Compound	Symmetry	System	Theory	Result
Ag₂ZrTe₃	C2/m, monoclinic	-	HSE	computed least direct gap 1.16 eV; computed band gap with spin-orbit coupling 0.86 eV
SrZn₂As₂	P3̄m1, trigonal	-	HSE	computed least direct gap 1.19 eV
MoSi2-type FeAl2	I4/mmm	no spin	r²SCAN	computed least direct gap 0.74 eV
Tl2S3	C2/c	-	HSE	computed least direct gap 1.64 eV; computed band gap with spin-orbit coupling 1.25 eV